Computed values

1. initially clean Au(100) after adsorption of 8.9 F atoms per nm², 1.34 nm² cell: r²SCAN+rVV10 (remark: a rebuilt layer, which a real surface needn't reach; from a provisional projection) average ICOHP of the intact Au–Au back bonds before surface modification, for a lifted surface Au that binds 2 added F -0.83 eV, avg. ICOHP, intact back bonds to Au (modified surface, lifted surface Au bonded to 2 added F) -0.81 eV